Calculated properties

We ran LDA on Al₆PAs₂Sb₃ [P3m1, trigonal] (ε_biax = +1.5% in the (0001) plane) and found that its average electron effective mass is 0.23 m_0.
When AgAlSeS [I2₁2₁2₁, orthorhombic] is calculated with PBE, the average electron effective mass is 0.17 m_0.
When CdHg₅S₆ [P1, triclinic] is calculated with PBEsol, the average electron effective mass is 0.56 m_0.
As measured, BaTiO3 (P4mm) has an electron mass of 6.5 m_e (n-type). When tetragonal BaTiO3 [P4mm] (+0.5% uniaxial strain along [100]) is calculated with GLLB-SC, the average electron effective mass is 0.82 m_0.
When Hf₃Zr₃N₄O₆ [Cm, monoclinic] (strained +2.25% in shear between [001] and [100]) is calculated with r2SCAN, the average electron effective mass is 1.18 m_0.
When HfSn₃O₈ [C222, orthorhombic] (ε_biax = -1.5% in the (001) plane) is calculated with mBJ, the average electron effective mass is 0.42 m_0.
We ran PBEsol on a sheet of GaS and found that its average electron effective mass is 0.52 m_0.
We ran PBE on GeSi₃ [Pmn2₁, orthorhombic] (ε_biax = +1.5% in the (001) plane) (remark: doubtful: the gap is so narrow that the bands may be inverted) and found that its average electron effective mass is 0.27 m_0.
When ZnSiN₂ [R3m, rhombohedral] is calculated with WC, the average electron effective mass is 0.22 m_0.
We ran PBE on Mg₃Cd₃Zn₂O₈ [Pmm2, orthorhombic] and found that its average electron effective mass is 0.19 m_0.
When AgCl (Fm-3m) is measured, the electron mass is 0.43 m_e (polaron mass, cyclotron resonance). When rock salt AgCl [Fm3̄m, cubic] is calculated with r2SCAN+rVV10, the average electron effective mass is 0.28 m_0.
We ran PBE+D3(BJ) on HfPtS₄ [P2/m, monoclinic] (uniaxially strained by +1.6% along [001], zero transverse strain) and found that its average electron effective mass is 0.45 m_0.
When B5P3As2 [R3m] is calculated with LDA, the average electron effective mass is 0.32 m_0.
We ran PBEsol on GeSi2N4 [Pm] (-3% biaxial strain in the (100) plane, other dimensions held) and found that its average electron effective mass is 0.45 m_0.
When YSc₃InN₅ [Cm, monoclinic] (ε_biax = -1% in the (010) plane) is calculated with PBEsol, the average electron effective mass is 0.39 m_0.
We ran vdW-DF-C09 on AlB7N8 [Cm] (at 4 GPa) and found that its average electron effective mass is 1.65 m_0.
We ran r2SCAN+D3(BJ) on Mo4S3Se4Te [Cm] (+1.6% uniaxial strain along [010], other dimensions held) and found that its average electron effective mass is 0.65 m_0.
When CsBaBr₃ [Pnma, orthorhombic] is calculated with r2SCAN, the average electron effective mass is 0.38 m_0.
We ran PBEsol on La2ScYO6 [P4/mmm] and found that its average electron effective mass is 0.71 m_0.
We ran PBEsol on ScGaAl₂N₄ [Pm, monoclinic] and found that its average electron effective mass is 0.31 m_0.
When SrAl₂B₂O₇ [R32, rhombohedral] is calculated with rSCAN, the average electron effective mass is 0.53 m_0.
We ran PBE+rVV10L on YNbO₄ [Pmn2₁, orthorhombic] (remark: doubtful) and found that its average electron effective mass is 3.88 m_0.
When Ga4TeSe3 [P3m1] is calculated with PBE+D3, the average electron effective mass is 0.09 m_0.
When Ca₂WMoO₈ [C2, monoclinic] is calculated with PBE (remark: doubtful), the average electron effective mass is 4.73 m_0.
We ran PBEsol on SnMoO5 [Pmn21] and found that its average electron effective mass is 1.15 m_0.
When ReO3-type ScF₃ is calculated with PBEsol (remark: doubtful), the average electron effective mass is 1.55 m_0.
When B2PN [P-4m2] (-2.4% biaxial strain in the (001) plane) is calculated with GFN1-xTB (tight binding) (remark: doubtful), the average electron effective mass is 0.62 m_0.
When a sheet of Hf2SnTiS8 is calculated with PBEsol, the average electron effective mass is 0.36 m_0.
When WMoO₆ [P4/mmm, tetragonal] is calculated with r2SCAN (remark: doubtful), the average electron effective mass is 0.23 m_0.
Experiment gives unstrained SiC (phase not stated) an electron mass of 0.6 m_e (mean value). When 27R-SiC [R3m] (-1.6% uniaxial strain along [1-100]) is calculated with PBEsol, the average electron effective mass is 0.39 m_0.
We ran r2SCAN on BaPbZr₂O₆ [Pmm2, orthorhombic] (uniaxially strained by +3% along [001], zero transverse strain) and found that its average electron effective mass is 0.69 m_0.
When Sn₃Si₂GeSe₁₂ [P2, monoclinic] (2.5 GPa) is calculated with PBEsol, the average electron effective mass is 0.65 m_0.